Simulation summary

| Compound | Space group | Case | measured | Method | Remark | Result |
|---|---|---|---|---|---|---|
| delta-Al3Ni2 | P-3m1 | (0001) surface, 19.6 Å film | - | PBE+D2 | doubtful: it includes the strain energy of another functional's geometry | γ_surf 2.1 J/m2 |
| monoclinic Si2CGe | Cm, no. 8 | ε_biaxial = +2%, strain plane (10-10) in the ordered-cell basis | - | DFT-LDA | - | D(E) averaged from about 0.4 eV below to about 0.4 eV above E_F 0.231 states/eV per atom |
| theta-alumina(001) | - | 10.9 Å thick layer | Al2O3 (amorphous): electron affinity = 3 eV | DFT-LDA | - | CBM depth below vacuum 4.2 eV |
| scheelite-type KO4I(001) | - | 9.7 Å thick layer | - | PBE0@PBE | - | valence band maximum below the vacuum level 9.5 eV |
| monoclinic ordered WS0.75Se1.25 | Pm, no. 6 | - | - | PBE+D3(BJ) | - | a-axis lattice constant 5.596 Å; unit-cell parameter b 3.232 Å; unit-cell edge length c 12.55 Å |
| monoclinic MgGe2O5 | Pc, no. 7 | N-on-O substitution (N(O)) (site 2 of 10), 1 of 20 replaced | - | GGA-PBE | - | net μ_spin per cell 1 μ_B; maximum atom-resolved spin moment 0.539 μ_B |
| rock-salt AgCl | Fm-3m | (001) surface, 8.2 Å film | - | r2SCAN meta-GGA | - | γ_surf 0.2 J/m2 |
| rutile VO2 | P42/mnm | (100) surface, 9.1 Å film | - | GGA-PBEsol | - | D(E) averaged from about 0.2 eV below to about 0.2 eV above E_F 0.418 states/eV per atom; spin polarization near E_F 86.85 %; maximum atom-resolved spin moment 1.036 μ_B |